Calculated properties

tetragonal mercury indium selenide (HgIn₂Se₄) [I-4]; r2SCAN+rVV10; energy of the cheapest swap of two unlike atoms 0.22 eV